Computed values

Calculations on the (V_Ga–V_O) defect complex in monoclinic InGaZnO4 (space group P2/m, no. 10) (long-range-ordered alloy) with r2SCAN (remark: the host may rearrange around v_Ga–v_O(+2); a lower state of v_Ga–v_O(+2) may be missing) yield a metastable trap level Et − Ev (2+/1+) of -0.43 eV.
With r²SCAN with HSE06 band edges, we obtain for a V_Mo center in triclinic Ag2Mo2O7 (space group P-1, no. 2) (Wyckoff position 2i (0.33, 0.32, 0.75)) (remark: further charges may be stable) an unpaired-spin count for q = 0 of 0.00, an unpaired-spin count for q = -1 of 1, an unpaired-spin count for q = -2 of 2, an unpaired-spin count for q = -5 of 1 and an unpaired-spin count for q = -6 of 0.00.